Calculations on Co8Sn (space group R-3) with r²SCAN yield a bulk elastic modulus of 177 GPa. With r²SCAN, we obtain for BeMnSiO4(OH) (space group P21/c) a bulk elastic modulus of 116 GPa. With r²SCAN, we obtain for LiMgRhH6 (space group F-43m) a bulk elastic modulus of 59 GPa. With r²SCAN, we obtain for LiIn2RuO6 (space group R3) a bulk elastic modulus of 142 GPa. With r²SCAN, we obtain for La5GdTh8Pu (space group P3m1) a bulk elastic modulus of 37 GPa. With r2SCAN+D4, we obtain for S6O18 (space group P-1) a bulk elastic modulus of 12 GPa. With r²SCAN, we obtain for half-Heusler zirconium nickel stannide (space group F-43m) a bulk elastic modulus of 132 GPa. With r2SCAN+rVV10, we obtain for K2TeSe3 (space group P21/c) a bulk elastic modulus of 16 GPa. Calculations on Co2MnO3 (space group Imm2) with r2SCAN+U yield a bulk elastic modulus of 134 GPa. With r²SCAN, we obtain for Fe6InSn (space group P-6m2) a bulk elastic modulus of 126 GPa. Calculations on Ba2CaCoFe2F14 (space group C2/c) with r2SCAN+U yield a bulk elastic modulus of 67 GPa. With r2SCAN+U, we obtain for Ni2PdO4 (space group Cmmm) a bulk elastic modulus of 144 GPa. With r2SCAN+U, we obtain for Cr3O5 (space group C2/c) a bulk elastic modulus of 214 GPa. Calculations on FeCuAlGe (space group F-43m) with GGA-PBEsol yield a bulk elastic modulus of 144 GPa. Calculations on NbVN2 (space group P63/mmc) with r²SCAN yield a bulk elastic modulus of 293 GPa. Calculations on Hg2ZnSe2Br2 (space group C2) with r²SCAN yield a bulk elastic modulus of 18 GPa. With r²SCAN, we obtain for Co2ZnGe (space group P-6m2) a bulk elastic modulus of 151 GPa. Calculations on tellurium(VI) oxide (TeO3) (space group R-3c) with r2SCAN+rVV10 yield a bulk elastic modulus of 118 GPa. Calculations on Rb7Li5Cd3Mn2Fe2S14 (space group Cm) with r2SCAN+rVV10 yield a bulk elastic modulus of 32 GPa. Calculations on Sr4As2Te (space group I-42d) with r2SCAN+rVV10 yield a bulk elastic modulus of 39 GPa. Calculations on Mn5CrO6 (space group P42/mmc) with r2SCAN+U yield a bulk elastic modulus of 121 GPa. Calculations on Mn6TeO12 (space group R-3) with r²SCAN yield a bulk elastic modulus of 181 GPa. With r²SCAN, we obtain for Cs2Cu2TiTe4 (space group C222) a bulk elastic modulus of 25 GPa. Calculations on ruthenium ditelluride (RuTe2) (space group Pa-3) with r²SCAN yield a bulk elastic modulus of 120 GPa. Calculations on Lu2VMnC3 (space group Cm) with r²SCAN yield a bulk elastic modulus of 141 GPa. With r²SCAN, we obtain for Y2ScBi2Te (space group P63/mmc) a bulk elastic modulus of 61 GPa. With r²SCAN, we obtain for Co2Mo5N8 (space group P2/c) a bulk elastic modulus of 271 GPa. Calculations on chalcopyrite ZnGeSb2 (space group I-42d) with r2SCAN+D4 yield a bulk elastic modulus of 55 GPa. With r2SCAN+rVV10, we obtain for Ir2Cu2AgZn4Al (space group R-3m) a bulk elastic modulus of 166 GPa. Calculations on Na3MnO4 (space group Pmn21) with r2SCAN+U yield a bulk elastic modulus of 51 GPa. Calculations on HfNbMnFe3 (space group R3m) with r²SCAN yield a bulk elastic modulus of 146 GPa. Calculations on ZrTiCr2Ge2 (space group I4mm) with r²SCAN yield a bulk elastic modulus of 120 GPa.